Calculated properties

α-cristobalite SiO2(101) with OSiMe3 and OH coverages of 2.4 and 2.4 nm⁻², surface O atom (bonded to H and Si, and to Hf of the adsorbate; 3.3 Å below the adsorbate-free surface's top heavy atom) beside intact adsorbed HfBr4, coverage 0.61 per nm²
functional: HSE06 ΔSCF on r²SCAN+rVV10 geometries
remark: its lab check passed, but had no case like this; one of several forms of this termination
O 1s core ionization energy (relative to the vacuum level of the surface with no adsorbate, calibrated using one experimental peak): 538.80 eV
O 1s binding energy shift relative to the substrate peak: 1.57 eV

OH-terminated m-HfO2(-111) (terminal OH: 2.3 nm⁻², bridging OH: 2.3 nm⁻²), O atom (bonded to C and Si, and to Hf of the surface) of intact adsorbed SiMe3(OMe), coverage 0.76 per nm²
functional: r²SCAN ΔSCF on r²SCAN+rVV10 geometries
remark: its lab check passed, but had no case like this; at best metastable, as a reacted form is lower
O 1s core ionization energy (relative to the vacuum level of the surface with no adsorbate, calibrated using one experimental peak): 538.13 eV
O 1s binding energy shift relative to the substrate peak: 2.93 eV
ΔBE_initial(O 1s) vs. substrate peak: 1.82 eV
final-state (screening) contribution to the O 1s binding energy shift from the substrate line: 1.11 eV

junction of amorphous HfO2 and amorphous SiO2 between TiN(001) slabs with its oxygen content raised by 1.7 atoms per square nanometer, O atom (bonded to 2 Si at 1.62 Å with an angle of 128°; 4.3 Å into the amorphous SiO2 from the electrode's outer plane) in a stack
functional: PBEsol ΔSCF on r²SCAN geometries
remark: atoms' shifts narrowly missed their lab check; one small model of the interface; the oxide's binding energies are probably too high
Fermi-level-referenced O 1s binding energy (calibrated with one measured line): 532.45 eV

hydroxylated α-Al2O3(0001) (15.3 bridging OH/nm²), surface O atom (bonded to H and 2 Al, and to Zr of the adsorbate; donating 2 H bonds to O; 0.1 Å above the adsorbate-free surface's top heavy atom; one of 2 alike) beside the adsorbed product of the step O-H* + ZrCp(NMe2)3 → O-Zr(C5H5)(NMe2)2* + HNMe2, coverage 0.73 per nm²
functional: r²SCAN ΔSCF on r²SCAN+rVV10 geometries
remark: its lab check passed, but had no case like this; the product may have lower forms
O 1s core ionization energy (relative to the vacuum level of the surface with no adsorbate, calibrated using one experimental peak): 535.69 eV
O 1s binding energy shift relative to the substrate peak: 1.45 eV
ΔBE_initial(O 1s) vs. substrate peak: 1.13 eV
final-state (screening) contribution to the O 1s binding energy shift from the substrate line: 0.32 eV

Si(100)-(2×1), with one H on each dimer atom, O atom (in CH3O; bonded to C, and to Si of the surface) of reacted HCHO (turned into CH3O (with H from the slab, on Si)), coverage 0.85 per nm²
functional: HSE06 ΔSCF on r²SCAN+rVV10 geometries
remark: other products may be lower
O 1s core ionization energy (relative to the vacuum level of the surface with no adsorbate, calibrated using one experimental peak): 536.33 eV

bare Ru(0001) surface, O atom (in C4O4W; bonded to C; one of 2 alike) of the adsorbed product of the step W(CO)5* → W(CO)4* + CO* (earlier: W(CO)6 dissociates at its bond to CO), coverage 0.99 per nm²
functional: PBEsol ΔSCF on r²SCAN+rVV10 geometries
remark: its lab check passed, but had no case like this; the product may have lower forms; a charge-transfer final state, so the main line may lie higher
O 1s XPS peak position on a Fermi-referenced binding-energy scale calibrated with one measured line: 532.20 eV

bare amorphous InGaZnO4, surface O atom (bonded to 2 Ga, and to Ti of the adsorbate; 0.2 Å below the adsorbate-free surface's top heavy atom) beside intact adsorbed Ti(NMe2)4, coverage 0.86 per nm²
functional: r²SCAN ΔSCF on r²SCAN+rVV10 geometries
remark: its lab check passed, but had no case like this; one small patch, and a learned potential made the glass; at best metastable, as a reacted form is lower
O 1s core ionization energy (relative to the vacuum level of the surface with no adsorbate, calibrated using one experimental peak): 535.92 eV
O 1s binding energy shift relative to the substrate peak: -0.12 eV
ΔBE_initial(O 1s) vs. substrate peak: -0.09 eV
final-state (screening) contribution to the O 1s binding energy shift from the substrate line: -0.03 eV

hydroxylated wurtzite ZnO(0001) (5.6 bridging OH/nm²), surface O atom (bonded to H and Zn, and to Hf of the adsorbate; donating an H bond to O; 0.5 Å above the adsorbate-free surface's top heavy atom) beside the adsorbed product of the step O-H* + Hf(NMe2)4 → O-Hf(NMe2)3* + HNMe2, coverage 0.92 per nm²
functional: HSE06 ΔSCF on r²SCAN+rVV10 geometries
remark: its lab check passed, but had no case like this; the slab has an unscreened polarization field; the slab's own field lowers the top's lines by roughly 0.2 eV against the substrate's; the product may have lower forms
O 1s core ionization energy (relative to the vacuum level of the surface with no adsorbate, calibrated using one experimental peak): 534.25 eV
O 1s binding energy shift relative to the substrate peak: 1.14 eV

In-terminated InP(001) capped with HfO2, mean line of the regular O atoms inside the amorphous HfO2 in a stack
functional: PBEsol ΔSCF on HSE06 geometries
remark: one small model of the interface
O 1s BE referenced to the InP VBM (calibrated to a single experimental peak): 529.64 eV

bare Ir(111) surface, O atom (bonded to C; O-C 1.14 Å; one of 3 alike) of intact adsorbed Mo(CO)6, coverage 0.98 per nm²
functional: PBEsol ΔSCF on r²SCAN+rVV10 geometries
remark: its lab check passed, but had no case like this; at best metastable, as a reacted form is lower; a charge-transfer final state, so the main line may lie higher
O 1s XPS peak position on a Fermi-referenced binding-energy scale calibrated with one measured line: 532.21 eV

bare Cu(111) surface, O atom (in O2S; bonded to S, and to Cu of the surface; one of 2 alike) of reacted SO2Cl2 (split into O2S (on Cu) and 2 × Cl (on Cu)), coverage 1.14 per nm²
functional: RPBE ΔSCF on r²SCAN+rVV10 geometries
remark: its lab check passed, but had no case like this; other products may be lower
O 1s XPS peak position on a Fermi-referenced binding-energy scale calibrated with one measured line: 530.75 eV

MIM structure with a monoclinic HfO2(010) dielectric and TiN(001) electrodes, O atom (bonded to 3 Hf at 2.12 to 2.18 Å and 1 Ti at 2.25 Å; 5.1 Å from the defect's centre; 2.2 Å into the monoclinic HfO2(010) from the electrode's outer plane) at an O vacancy (4.2 Å into the monoclinic HfO2(010) from the electrode's outer plane) in a stack
functional: r²SCAN ΔSCF
remark: atoms' shifts narrowly missed their lab check; one small model of the interface; the stack has a lower, rebuilt form; atoms move off their sites; the oxide's binding energies are probably too high
Fermi-level-referenced O 1s binding energy (calibrated with one measured line): 531.73 eV